DFT results

The reaction Hf(acnac)2* + 2 F* → Hf vacancy + HfF2(acnac)2(g) (acnac = 4-iminopent-2-en-2-olate) at a top Hf atom (originally bonded to 6 F; already out on the surface, 6.3 Å from its lattice site) on fluorinated monoclinic HfO2(-111), with 18.3 F per nm² (in a rebuilt form of the surface, 1.31 nm² cell) was studied in RPBE//r2SCAN+rVV10 (remark: not checked against measurements; the surface has many rebuilt forms, and lower ones may exist; the surface is metastable, as it has a lower form), where its energy to desorb the etch product equals 0.44 eV. Within r2SCAN+rVV10, the reaction AlCl2* + F* → Al vacancy + AlFCl2(g) at a top Al atom (originally bonded to 6 F) on α-AlF$_{3}$(01-12) at the hexacoordinated surface site (1.92 nm² slab cell) (remark: not checked against measurements; a state may be metastable) is found to have an energy to desorb the etch product of 4.96 eV. Within r2SCAN+rVV10, the reaction Zn(CH3COO)2* → Zn vacancy + Zn(CH3COO)2(g) at a top Zn atom (originally bonded to 5 F) on ZnF$_{2}$(110) (1.65 nm² slab cell) (remark: not checked against measurements; a state may be metastable) is found to have an energy to desorb the etch product of 4.50 eV. The reaction GaH* + 2 F* → Ga vacancy + GaHF2(g) at a top Ga atom (originally bonded to 5 F) on GaF3(01-12) at its fivefold site (2.01 nm² cell) was studied in r2SCAN+rVV10 (remark: not checked against measurements; a state may be metastable), where its energy to desorb the etch product equals 3.69 eV. Within r2SCAN+rVV10, the reaction Ni(py)* + 2 F* → Ni vacancy + NiF2(py)(g) (py = pyridine) at a top Ni atom (originally bonded to 5 F) on NiF$_{2}$(110) (1.20 nm² slab cell) (remark: not checked against measurements) is found to have an energy to desorb the etch product of 6.11 eV. The reaction In(NMe3)* + 3 F* → In vacancy + InF3(NMe3)(g) at a top In atom (originally bonded to 3 O and 3 F) on fluorinated bixbyite In2O3(111), with 3.4 F per nm² (1.78 nm² cell) was studied in ωB97M-V//r2SCAN+rVV10 (remark: not checked against measurements; a state may be metastable), where its energy to desorb the etch product equals 5.76 eV. The reaction La(NH2)2* + Cl* → La vacancy + LaCl(NH2)2(g) at a top La atom (originally bonded to 8 Cl) on LaCl3(10-10) (1.96 nm² cell) was studied in rev-vdW-DF2//r2SCAN+rVV10 (remark: not checked against measurements), where its energy to desorb the etch product equals 4.80 eV. The reaction HfH3* + F* → Hf vacancy + HfH3F(g) at a top Hf atom (originally bonded to 6 F) on HfF4(-111) (1.78 nm² cell) was studied in HSE06-D3(BJ)//r2SCAN+rVV10 (remark: not checked against measurements), where its energy to desorb the etch product equals 3.57 eV. The reaction Sc(en)* + 3 F* → Sc vacancy + ScF3(en)(g) (en = ethylenediamine) at a top Sc atom (originally bonded to 5 F) on ScF$_{3}$(100) (5-fold-coordinated site) (1.62 nm² slab cell) was studied in rev-vdW-DF2//r2SCAN+rVV10 (remark: not checked against measurements; includes a rearrangement of the surface; the vacancy's form may be peculiar to r2SCAN+rVV10), where its energy to desorb the etch product equals 5.28 eV. Within rev-vdW-DF2//r2SCAN+rVV10, the reaction MnH2* → Mn vacancy + MnH2(g) at a top Mn atom (originally bonded to 5 Cl) on MnCl2(10-14) (1.58 nm² cell) (remark: not checked against measurements; a state may be metastable) is found to have an energy to desorb the etch product of 2.19 eV. Within HSE06-D3(BJ)//r2SCAN+rVV10, the reaction CoCl2(NH3)2* + 2 H* (on O) → Co vacancy holding 2 H + CoCl2(NH3)2(g) at a top Co atom (originally bonded to 5 O) on clean (100) surface of CoO (1.42 nm² slab cell) (remark: not checked against measurements; a structure isn't fully relaxed; another spin state is close in energy) is found to have an energy to desorb the etch product of 2.32 eV. Within RPBE//r2SCAN+rVV10, the reaction Hf(SCH3)4* → Hf vacancy + Hf(SCH3)4(g) at a top Hf atom (originally bonded to 4 O and 3 Cl) on Cl-terminated (-111) surface of monoclinic HfO$_{2}$ with 9.2 Cl atoms per nm² (1.31 nm² slab cell) (remark: not checked against measurements; includes the strain of a crowded layer; may include a rearrangement of the surface) is found to have an energy to desorb the etch product of -0.48 eV.